Simulation summary

In2TeSe (Cm) by PBE+D3(BJ) => average layer-to-layer distance 8.527 Å
ordered MoS0.5Se1.5 (Cm, No. 8) by PBE+D3(BJ) => average layer-to-layer distance 6.254 Å
HfZrTaSe6 (Cm, No. 8) by PBE+D3(BJ) => average layer-to-layer distance 6.073 Å
PtPdS4 (P2/m, No. 10) by rev-vdW-DF2 => average layer-to-layer distance 4.710 Å
Sn3S4Se2 (C2/m, No. 12) by PBE+D3(BJ) => average layer-to-layer distance 5.906 Å
ZrSnS4 (P2/m) by PBE+D3(BJ) => average layer-to-layer distance 5.729 Å
ordered SnS1.5Se0.5 (Pm, No. 6) by PBE+D3(BJ) => average layer-to-layer distance 5.868 Å
ordered W0.5Mo0.5Se2 (Cm, No. 8) by r2SCAN+D3(BJ) => average layer-to-layer distance 6.507 Å
ZrPtS2Se2 (Pm, No. 6) by r2SCAN+D3(BJ) => average layer-to-layer distance 5.865 Å
Ge2SiP3 (Cm, No. 8) by PBE+D3(BJ) => average layer-to-layer distance 6.094 Å
AlCl3 (C2/m) by r2SCAN+D3(BJ) => average layer-to-layer distance 5.800 Å
HfZrS4 (C2/m) by r2SCAN+D3(BJ) => average layer-to-layer distance 5.851 Å